Computed values

r²SCAN predicts that boron [Pnnm] has a boron 2p occupation number per atom of 2.3 and a barycentre of the filled part of the B 2p band referenced to the valence band edge Ev of -5.43 eV. r²SCAN+rVV10 predicts that C₁₀H₁₀Cl₄N₄Zn [C2/c] has a hydrogen 1s occupation number per atom of 0.6, a barycentre of the filled part of the H 1s band referenced to the valence band edge Ev of -6.37 eV, a chlorine 3p occupation number per atom of 5.4 and a barycentre of the filled part of the Cl 3p band referenced to the valence band edge Ev of -2.19 eV. r²SCAN+rVV10 gives Tb₄N₂Te₃ [Pnna] a terbium 5d occupation number per atom of 1.7, a barycentre of the filled part of the Tb 5d band referenced to the valence band edge Ev of -2.45 eV, a nitrogen 2p occupation number per atom of 4.0, a barycentre of the filled part of the N 2p band referenced to the valence band edge Ev of -2.22 eV, a tellurium 5s occupation number per atom of 1.7 and a barycentre of the filled part of the Te 5s band referenced to the valence band edge Ev of -10.47 eV. r²SCAN predicts that NaCrAsO [Pmma] has a chromium 3d occupation number per atom of 4.6, a band center ε_3d − EF of occupied Cr states of -2.45 eV, an arsenic 4s occupation number per atom of 1.7, a band center ε_4s − EF of occupied As states of -10.46 eV, an arsenic 4p occupation number per atom of 3.8 and a band center ε_4p − EF of occupied As states of -2.16 eV. r²SCAN predicts that Li₃Y₃TiS₈ [R-3m] has an yttrium 4d occupation number per atom of 1.8, a titanium 3d occupation number per atom of 2.5, a sulfur 3p occupation number per atom of 4.8 and a barycentre of the filled part of the S 3p band referenced to the valence band edge Ev of -1.95 eV. r²SCAN predicts that HfTiMn₂ [P4/mmm] has a hafnium 5d occupation number per atom of 3.3, a band center ε_5d − EF of occupied Hf states of -2.15 eV, a titanium 3d occupation number per atom of 2.9, a band center ε_3d − EF of occupied Ti states of -1.47 eV, a manganese 3d occupation number per atom of 5.7 and a band center ε_3d − EF of occupied Mn states of -2.28 eV. r²SCAN+U predicts that C₁₆H₁₂N₄O₂₂Rb₂U [P-1] has a carbon 2p occupation number per atom of 2.0, a barycentre of the filled part of the C 2p band referenced to the valence band edge Ev of -5.46 eV, an oxygen 2p occupation number per atom of 4.7, a barycentre of the filled part of the O 2p band referenced to the valence band edge Ev of -3.08 eV, a nitrogen 2p occupation number per atom of 3.3 and a barycentre of the filled part of the N 2p band referenced to the valence band edge Ev of -3.88 eV. r²SCAN+rVV10 gives C14H12N2NiO2 [P21/c] a carbon 2p occupation number per atom of 2.7, a barycentre of the filled part of the C 2p band referenced to the valence band edge Ev of -5.66 eV, an oxygen 2p occupation number per atom of 4.7 and a barycentre of the filled part of the O 2p band referenced to the valence band edge Ev of -4.81 eV. r²SCAN+rVV10 gives C₁₈H₃₂Cl₂N₂O₄ [P-1] a carbon 2p occupation number per atom of 2.8, a barycentre of the filled part of the C 2p band referenced to the valence band edge Ev of -5.54 eV, a hydrogen 1s occupation number per atom of 0.7, a barycentre of the filled part of the H 1s band referenced to the valence band edge Ev of -5.64 eV, an oxygen 2p occupation number per atom of 4.6 and a barycentre of the filled part of the O 2p band referenced to the valence band edge Ev of -3.68 eV. r²SCAN gives Rh4Zn3Sn [R-3m] a rhodium 4d occupation number per atom of 8.7, a band center ε_4d − EF of occupied Rh states of -2.27 eV, a zinc 3d occupation number per atom of 10, a band center ε_3d − EF of occupied Zn states of -6.97 eV, a tin 5s occupation number per atom of 1.3 and a band center ε_5s − EF of occupied Sn states of -8.61 eV. r²SCAN gives BaFeSn₃ [I4mm] a barium 5p occupation number per atom of 6.0, a band center ε_5p − EF of occupied Ba states of -13.96 eV, an iron 3d occupation number per atom of 6.8, a band center ε_3d − EF of occupied Fe states of -2.44 eV, a tin 5s occupation number per atom of 1.6 and a band center ε_5s − EF of occupied Sn states of -7.31 eV. r²SCAN predicts that RbHgF₅ [C2/m] has a rubidium 4p occupation number per atom of 6.0, a barycentre of the filled part of the Rb 4p band referenced to the valence band edge Ev of -7.73 eV, a mercury 5d occupation number per atom of 9.1, a barycentre of the filled part of the Hg 5d band referenced to the valence band edge Ev of -6.90 eV, a fluorine 2p occupation number per atom of 5.6 and a barycentre of the filled part of the F 2p band referenced to the valence band edge Ev of -2.88 eV.